| Formula | Symmetry | Method | Calculated band gap [eV] |
|---|---|---|---|
| ReC2 | P63/mmc | PBEsol | 0.00 |